DFT results

When trigonal Ag<sub>4</sub>Cu<sub>5</sub>Ti [P3m1] (lattice fixed to that of CoAg<sub>4</sub>Cu<sub>5</sub>) is calculated with MS-PBEl, the density of states within about 0.2 eV of the Fermi level is 0.399 states/eV per atom.
We ran HSE06 on rhombohedral C<sub>2</sub>N<sub>2</sub>NbTi<sub>3</sub> [R3m] (uniaxially strained by -3% along [11-20]) and found that its density of states within about 0.2 eV of the Fermi level is 0.283 states/eV per atom, its energy relative to the unstrained cell is 14.54 meV/atom and its uniaxial stress, positive in tension is -15.86 GPa.
When RuRhFe2P4 [Pm] is calculated with r2SCAN (remark: doubtful), the density of states within about 0.2 eV of the Fermi level is 0.237 states/eV per atom and the spin polarisation near the Fermi level is 19.38 %.
We ran PBEsol on tetragonal As<sub>2</sub>Si<sub>2</sub>TaV [P4mm] and found that its density of states within about 0.2 eV of the Fermi level is 0.260 states/eV per atom.
We ran HSE06 on BaEuIrZn6 [P3m1] (on the lattice of BaCaIrZn6) and found that its density of states within about 0.2 eV of the Fermi level is 0.411 states/eV per atom, its spin polarisation near the Fermi level is 4.32 % and its largest spin moment on one atom is 6.986 μB.
We ran PBEsol on tetragonal Co<sub>5</sub>Mn<sub>2</sub>Pt [P4mm] (biaxially strained by +1% in the (110) plane) and found that its density of states within about 0.2 eV of the Fermi level is 1.040 states/eV per atom, its spin polarisation near the Fermi level is -23.76 %, its largest spin moment on one atom is 3.313 μB, its energy relative to the unstrained cell is 2.139 meV/atom and its mean in-plane stress, positive in tension is 3.217 GPa.
When monoclinic Cr<sub>4</sub>Mo<sub>3</sub> [C2/m] (biaxially strained by +2.25% in the (001) plane) is calculated with BEEF-vdW, the density of states within about 0.2 eV of the Fermi level is 0.806 states/eV per atom.
When orthorhombic Co<sub>4</sub>Ir<sub>2</sub>TaTi [Pmm2] is calculated with LDA, the density of states within about 0.2 eV of the Fermi level is 0.910 states/eV per atom and the largest spin moment on one atom is 0.000 μB.